First-principles data

[GGA-PBE] PbSi3C3Sn, neutral C vacancy (site 1 of 3) in a sheet, 32-atom cell, from the pure elements (remark: doubtful: it includes the strain energy of another functional's geometry): E_f = 2.43 eV
[GGA-PBE] Al12CoRu [Amm2], neutral V_Al (next to 9 Al and 2 Ru), 28-atom simulation cell, with respect to the elemental phases: E_f = 0.90 eV
[r2SCAN+rVV10] ordered MoS0.75Te1.25 [Cm], neutral V_Te (site 2 of 5), 24-atom simulation cell, with respect to the elemental phases: E_f = 2.80 eV
[GGA-PBE] Ga4In2N3As3 [P3m1], neutral V_Ga (site 4 of 4), 36-atom simulation cell, with respect to the elemental phases: E_f = 1.86 eV
[r²SCAN] Ti8N5 [P-4m2], neutral C_i, supercell of 26 atoms, under titanium-rich conditions: E_f = -1.96 eV
[r2SCAN+D3(BJ)-ATM] Ru11Rh [Amm2], neutral H interstitial, 36-atom cell, Ru-rich (remark: doubtful: it includes the strain energy of another functional's geometry): E_f = 0.24 eV
[r²SCAN] In4O3Te3 [P1], neutral H_i, 30-atom simulation cell, with respect to the elemental phases: E_f = 0.26 eV
[SCAN] ordered CsGeCl1.5Br1.5 [Cm], neutral Br_Cl (1-fold site), 30-atom simulation cell, with respect to the elemental phases (remark: doubtful: it includes the strain energy of another functional's geometry): E_f = 0.39 eV
[LDA] WMoS2Se2 [P-6m2], neutral Mo-on-Se antisite, 24-atom cell, from the pure elements (remark: doubtful: it includes the strain energy of another functional's geometry): E_f = 5.15 eV
[PET-MAD-S 1.6 (machine-learned potential)] SnSi5C4Ge2 [P1], neutral C vacancy (site 2 of 4), 24-atom cell, from the pure elements: E_f = 2.44 eV
[LDA] SnTiSe4 [P-3m1], neutral V_Sn, 24-atom simulation cell, with respect to the elemental phases (remark: doubtful: it includes the strain energy of another functional's geometry): E_f = 3.75 eV
[r²SCAN] CaCo2As2 [I4/mmm], neutral Ca vacancy, 25-atom cell, from the pure elements (remark: doubtful: it includes the strain energy of another functional's geometry): E_f = 3.19 eV
[r²SCAN] w-AlN, neutral V_N, supercell of 48 atoms, under nitrogen-rich conditions: E_f = 6.64 eV
[PET-MAD-S 1.6 (machine-learned potential)] ordered NbS1.5Se0.5 [P3m1], neutral V_S (site 1 of 3), 24-atom simulation cell, with respect to the elemental phases (remark: doubtful: it includes the strain energy of another functional's geometry): E_f = 2.71 eV
[RPBE] NiS [P42/mmc], neutral V_S, supercell of 32 atoms, under sulfur-rich conditions (remark: doubtful: it includes the strain energy of another functional's geometry): E_f = 2.07 eV
[r2SCAN+D4] Ga7P4As3 [R3], neutral V_Ga (site 3 of 3), 42-atom simulation cell, with respect to the elemental phases (remark: doubtful): E_f = 4.69 eV
[LDA] Al5Sb4Bi [I-4m2], neutral Bi interstitial, 50-atom cell, from the pure elements (remark: doubtful: it includes the strain energy of another functional's geometry): E_f = 2.48 eV
[MACE-MPA-0 (machine-learned potential)] GeSi5N8 [R-3m], neutral Si vacancy (4-fold site), 28-atom cell, from the pure elements: E_f = 7.98 eV
[GGA-PBE] AlGaNAs [P3m1], neutral V_As (next to 3 Al and 1 Ga), 32-atom simulation cell, with respect to the elemental phases: E_f = 1.10 eV
[PET-OMAD-S (machine-learned potential)] ordered W0.75Mo0.25STe [Pm], neutral V_S (site 4 of 4), 24-atom simulation cell, with respect to the elemental phases (remark: doubtful: it includes the strain energy of another functional's geometry): E_f = 2.35 eV
[GGA-PBEsol] ordered AlAs0.4Sb0.6 [I-4m2], neutral Sb_i, 30-atom simulation cell, with respect to the elemental phases: E_f = 3.09 eV
[PET-OMAD-S (machine-learned potential)] Al2GaLa2As [Imm2], neutral As_Ga, 30-atom simulation cell, with respect to the elemental phases: E_f = -0.53 eV
[r²SCAN] delafossite CuAlO2 [R-3m], neutral Cu-on-Al antisite, under +0.8% of biaxial strain in the (0001) plane, 28-atom cell, from the pure elements (remark: doubtful: it includes the strain energy of another functional's geometry): E_f = 6.54 eV
[AM05] 3C-SiC, neutral C_Si, supercell of 54 atoms, under carbon-rich conditions (remark: doubtful: it includes the strain energy of another functional's geometry): E_f = 2.90 eV